Computed values

We ran r2SCAN+rVV10 on the band of the bend of OH bonded to two Hf (the lower in wavenumber of 2 such; one mode per cell) at the reacting site after the step O-H* + SiMe2(NMe2)2 → O-SiMe2(NMe2)* + HNMe2 on OH-covered monoclinic HfO2(-111) (2.3 terminal OH nm⁻², 2.3 bridging OH nm⁻²) (1.3 nm² cell) (remark: such values missed their lab check in r2SCAN+rVV10; the product may have lower forms) and found that its harmonic vibrational wavenumber ν̃ is 723 1/cm and its harmonic wavenumber with deuterium substituted for hydrogen is 531 1/cm. When the sulfur–arsenic neutral-atom pair in isolation (lowest electronic state found, the interaction energy over the bare nuclei's repulsion) is calculated with scalar-relativistic r2SCAN (remark: not checked against measurements), the Coulomb screening factor for atoms 1.8 Å apart is -0.000746 and the Coulomb screening factor for atoms 2 Å apart is -0.00107. When the ruthenium–osmium neutral-atom pair in isolation (lowest electronic state found, spin-unrestricted) is calculated with scalar-relativistic MP2 (remark: unlike r2SCAN's), the 2M_S at R = 1.6 Å is 0.00, the 2M_S at R = 1.8 Å is 0.00 and the 2M_S at R = 2 Å is 0.00. When N on the O site (N_O) in wurtzite OZn (charge -1) is calculated with r2SCAN meta-GGA, the average net Bader charge of 4 zinc atoms at a distance of 1.9 Å from the defect centre is 1.20 e, the Bader partial charge q on one zinc atom lying 3.2 Å from the defect center is 1.27 e, the average net Bader charge of 3 oxygen atoms at a distance of 3.2 Å from the defect centre is -1.28 e and the average net Bader charge of 7 oxygen atoms at a distance of 3.3 Å from the defect centre is -1.27 e. We ran ωB97M-V without VV10//ωB97X-D3(BJ) on gaseous Pt(MeCp)Me3 (name: trimethyl(methylcyclopentadienyl)platinum) and found that its μ_tot is 2.05 D. We ran harmonic transition-state theory on RPBE//rev-vdW-DF2 on the surface reaction Ru(C2H5)Cl(CO)3* + H* ⟶ RuCl(CO)3* + C2H6* on the Ru(0001) slab (remark: a ligand is bound by another atom than usual) and found that its log10 k_fwd (s⁻¹ per site, unit coverages) at 200 °C is 1.5, its log10 k_fwd (s⁻¹ per site, unit coverages) at 300 °C is 3.6 and its log10 k_fwd (s⁻¹ per site, unit coverages) at 400 °C is 5.0. When the scandium–zirconium neutral-atom pair in isolation (lowest electronic state found) is calculated with scalar-relativistic r2SCAN, the energy spacing of the two most stable electronic configurations identified at an interatomic distance of 1.6 Å is 0.29 eV, the energy spacing of the two most stable electronic configurations identified at an interatomic distance of 1.8 Å is 0.25 eV, the energy spacing of the two most stable electronic configurations identified at an interatomic distance of 2 Å is 0.17 eV and the energy spacing of the two most stable electronic configurations identified at an interatomic distance of 2.2 Å is 0.01 eV. We ran PBE0-D3(BJ) on gaseous AlMe3(CO) and found that its molecular dipole is 1.69 D, its E(HOMO) is -7.35 eV, its calculated ΔE_HOMO-LUMO is 5.44 eV, its zero point energy is 297.9 kJ mol⁻¹, its standard absolute molar entropy, 298 K is 412 J/(mol K) and its harmonic ν̃ of the most intense IR band is 2260 1/cm.